DFT results

Task: estimate the r2SCAN+rVV10 result for Ti₃SO₅ [P31m] (remark: doubtful: it includes the strain energy of another functional's geometry).
Answer: mixing energy relative to TiS₂ and TiO₂ in the P-3m1 structure 16.64 meV per atom